sphalerite ZnSe, Li in an interstitial position (Liᵢ) by DD-RSH-CAM → Li–Se nearest-neighbour bond length for charge +1 2.43 angstrom
orthorhombic GeSe, Li atom occupying a Ge lattice site (LiGe) by DD-RSH-CAM → Li–Se nearest-neighbour bond length for charge -1 2.51 angstrom, Li displacement from the ideal lattice site, charge state -1 0.15 angstrom
cubic MgZn₃Se₄ (P4̄3m, No. 215), Li in an interstitial position (Liᵢ), alloy with an ordered atomic arrangement by hybrid DFT (HSE06) (remark: this charge state isn't settled) → Li–Se nearest-neighbour bond length for charge +1 2.43 angstrom